{"formula": "Ti3Co3RuAl", "sg": "C222_1", "xc": "GGA-PBEsol", "E_form [eV/atom]": -0.57}